Computed values

formula & symmetry & method & result \\
\hline
GaTiZr₂ & P4/mmm & DFT (r2SCAN) & log moment slope with log volume 1.01; hydrostatic bulk modulus 101 GPa \\
Tl₅I₃Br₂ & C2/m & hybrid DFT (HSE06) & calculated least direct gap 2.61 eV; calculated band gap with spin-orbit coupling 2.26 eV; calculated least direct gap with spin-orbit coupling 2.26 eV \\
Na5CaH7 & Cmcm & DFT (r2SCAN) & mean electron mass 0.73 electron masses \\
Cd₄KSbP₂ & R-3m & r²SCAN+rVV10 & electron density of states mass 0.11 m_e; effective density of conduction states at 300 K 9.3e+17 per cm³; distance to the next conduction band 0.35 eV; hole mass 0.45 m_e; hole density of states mass 1.1 m_e; effective density of valence states at 300 K 3.1e+19 per cm³ \\